Task: estimate the PBEsol0+SOC result for rhombohedral LiNbO6Sc2 (space group R3, no. 146).
Answer: bulk modulus 118 GPa